DFT results

Task: estimate the DFT-r2SCAN result for Cu6In in P-3m1.
Answer: magnetic moment per atom 0.00 μ_B/atom

Task: estimate the r²SCAN+rVV10 result for GaTiO2(AsO4) in P-1.
Answer: magnetic moment per atom 0.00 μ_B/atom

Q: What does r²SCAN+rVV10 give for Ta2Ni5Ir2Se in I4/mmm?
A: The magnetic moment per atom is 0.00 μ_B/atom.

Q: What does DFT-r2SCAN give for SrLaCuN2 in Cmmm?
A: The magnetic moment per atom is 0.00 μ_B/atom.